crystal & symmetry & system & functional & result & measured \\
\hline
Tl2MnTeO6 & P-31c & - & r2SCAN+rVV10 & net magnetization 0.0 Bohr magnetons per atom & - \\
TlHg(NO$_2$)$_3$ & R3 & - & r2SCAN meta-GGA & cell volume per atom 15 Å³/atom & - \\
double perovskite Ba$_2$MnMoO$_6$ & Fm$\bar{3}$m & element: Mn & PBEsol+U+V & mean Hubbard parameter U from linear-response calculations 6.98 eV; average intersite interaction V with the ligands from linear-response theory 1.20 eV; fraction of d character at the top of the valence band in PBEsol+U+V 29 % & - \\
CaTiN$_2$ & P4/nmm & - & r2SCAN meta-GGA & mass density 3.58 g/cc; energy of cohesion 5.73 eV/atom & - \\
LuCl$_2$F & Immm & - & optB86b-vdW & exfoliation energy (E$_{exf}$) 14.6 meV/Å² & - \\
FeCrO$_3$ & Pnma & - & r2SCAN+rVV10 & mass density 4.91 g/cc; E$_{compound}$ − E$_{competing}$ phases 35 meV atom⁻¹; energy of cohesion 5.52 eV/atom & FeCrO3 (R-3c): density 5 g/cm³ \\
PrOs$_3$B$_2$ & P6/mmm & - & DFT (PBE) & mass density 14.56 g/cc; E$_{compound}$ − E$_{competing}$ phases 115 meV atom⁻¹; DOS at E$_F$ 0.52 per eV per atom & - \\
Hf$_6$Pt$_{16}$Si$_7$ & Fm$\bar{3}$m & - & r2SCAN meta-GGA & mass density 16.11 g/cc; E$_{compound}$ − E$_{competing}$ phases 57 meV atom⁻¹; energy of cohesion 6.58 eV/atom; DOS at E$_F$ 0.33 per eV per atom & - \\